First-principles data

| Crystal | Symmetry | System | Method | Remark | Result | experimental value |
|---|---|---|---|---|---|---|
| fergusonite YNbO4 | C2/c | (010) surface, 5.5 Å film | GGA-PBE | - | average distance from each atom to its closest neighbor 1.918 Å; slab thickness between the outermost nuclei 4.685 Å; shortest nearest-neighbor distance 1.848 Å | - |
| B20 NiSi | - | substitutional Bi impurity at the Si site (Bi_Si), 6.25% Bi-doped | GGA-PBEsol | - | cell parameter a 4.585 Å; average distance from the impurity site to the 7 nearest atoms 2.787 Å; per-atom volume change ΔV/V0 6.485 % | - |
| (10-10) AlN surface | - | 10.8 Å thick film | GGA-PBEsol | - | ionisation energy 5.72 eV | AlN (P63mc): ionisation energy 9.5 eV (air-exposed epitaxial film, unchanged after sputter and anneal, synchrotron ARUPS) |
| ordered Ge1.5Si1.5N4 | C2 | neutral Ge vacancy (V_Ge) (site 1 of 2), simulation box of 28 atoms | AM05 | - | computed largest spacing between adjacent energy levels near the Fermi level 1.992 eV; computed highest occupied to lowest unoccupied eigenvalue gap 0.000 eV | - |
| AgCrP2Se6 | C2 | ultrathin sheet, 1 monolayer | GGA-PBE | - | average electron effective mass 0.55 m_e | - |
| CdHfO3 | R3c | neutral Hf vacancy (V_Hf), simulation box of 70 atoms | GGA-PBEsol | - | average outward displacement of the defect's nearest neighbors 0.165 Å; maximum atomic displacement in the host lattice 0.805 Å | - |
| Zn2HfSnO6 | R3 | neutral Sn-on-Zn antisite (site 2 of 2), 40-atom cell | HSE06@PBE | doubtful | computed largest spacing between adjacent energy levels near the Fermi level 2.314 eV | - |
| (11-20) ordered Hg0.5Zn0.5O surface | P3m1 | 3.4 Å thick film | r2SCAN+D4 | doubtful | E_vac − E_CBM 4.01 eV | - |
| Si4C3Ge | Amm2 | substitutional In impurity at the Si site (In_Si) (next to 4 C), 1/16 substitution | DFT-LDA | doubtful: it includes the strain energy of another functional's geometry | ΔE_sub -0.12 eV | - |
| WMoO6 | P4cc | neutral W-on-Mo antisite, 32-atom cell | HSE06@PBE | doubtful: the cell's symmetry or starting geometry may have kept it from a lower structure | computed largest spacing between adjacent energy levels near the Fermi level 2.419 eV; computed highest occupied to lowest unoccupied eigenvalue gap 2.419 eV | - |
| (010) Al6As3SbP2 surface | Cm | 18.1 Å thick film | MS2 | - | E_vac − E_CBM 4.40 eV | - |
| FePtSi2 | P2_1 | - | PET-OMat-S (machine-learned potential) | without LO-TO splitting | ω_max(Γ) 377 cm⁻¹ | - |
| Ba3ZrTiSnO9 | Amm2 | - | GGA-PBE | - | mean bond length at the Zr site for 6-fold coordination 2.102 Å | - |
| (11-20) SiC surface | R-3m | 7.7 Å thick film | DFT-LDA | - | E_surf 2.79 J/m2 | SiC (phase not stated): mean surface energy 2.8 J/m² (ceramic) |
| SnSi2Ge3 | P3m1 | neutral Si vacancy (V_Si) (site 2 of 4), 48-atom supercell, referenced to the pure elements | r²SCAN | - | ΔEf 2.65 eV | - |
| ordered ZnSe0.5S0.5 | Cm | - | HSE06@PBE | - | computed E_gap 2.78 eV | - |